Simulation summary

BaSrSi4 (C2221)
functional: LDA
mixing energy relative to BaSi2 and SrSi2 in the P4332 structure: 1.930 meV atom⁻¹